A Ga atom (bonded to 4 O at 1.78 to 1.87 Å) in amorphous InGaZnO₄ quenched at 270 K/ps (pristine, quenched model 2) was studied in HSE06 on r2SCAN geometries (remark: such values missed their lab check; a learned potential made the glass; the sign means little, as η is near 1), where its ⁷¹Ga quadrupolar coupling constant C_Q equals -18.2 MHz.